DFT results

Calculations on manganese(II) titanate [R3c, no. 161] with r2SCAN+U yield a lead of the best altermagnetic order over the best other of 1.1 meV per magnetic atom.

Calculations on CoNb<sub>3</sub>S<sub>6</sub> [P6<sub>3</sub>22, no. 182] with r2SCAN yield a lead of the best altermagnetic order over the best other of -25.1 meV per magnetic atom.

Calculations on farringtonite-type cobalt(II) phosphate with r2SCAN+U+rVV10 yield a lead of the best altermagnetic order over the best other of -1.2 meV per magnetic atom.

Calculations on Gd<sub>4</sub>Ga<sub>2</sub>O<sub>9</sub> [P2<sub>1</sub>/c, no. 14] with r2SCAN yield a lead of the best altermagnetic order over the best other of -0.1 meV per magnetic atom.